- CsPF6 (space group Pa-3, #205): r²SCAN0 formation energy -3.15 eV per atom; vs experimental value: CsPF6 (Fm-3m): formation enthalpy = -2379 kJ/mol (298 K)
- Sr2LaFe2O7 (space group I4/mmm): r²SCAN formation energy -2.63 eV per atom
- SrAl2Se4 (space group Ama2, #40): r²SCAN+rVV10 formation energy -1.46 eV per atom
- ZrTiCo2 (space group Fm-3m): GGA-PBE formation energy -0.32 eV per atom
- Li6Fe3O10 (space group C2, #5): r²SCAN+U formation energy -1.69 eV per atom
- LuCo2Si2 (space group I4/mmm, #139): GGA-PBE formation energy -0.81 eV per atom
- Pd3US4 (space group Pm-3n, #223): r²SCAN formation energy -0.99 eV per atom
- BaH3BO4 (space group P63, #173): r²SCAN+rVV10 formation energy -2.03 eV per atom
- ordered Hg0.5Cd0.5S (space group P3m1, #156): r²SCAN formation energy -0.51 eV per atom
- Pb3Re2O8F4 (space group C2): r²SCAN+rVV10 formation energy -1.99 eV per atom
- KNbTe2 (space group P21/m, #11): r²SCAN formation energy -0.77 eV per atom
- Ta2V3Os2Si (space group Pm, #6): r²SCAN formation energy -0.35 eV per atom
- AgCN (space group R3m, #160): r²SCAN+rVV10 formation energy 0.49 eV per atom; vs experimental value: formation enthalpy = 146 kJ/mol (trigonal, 298 K)
- LiSrAlF6 (space group P312): r²SCAN0 formation energy -3.97 eV per atom
- LiVF3 (space group R3c, #161): r²SCAN formation energy -3.07 eV per atom
- TlCaI3 (space group Cmcm, #63): vdW-DF-cx formation energy -1.24 eV per atom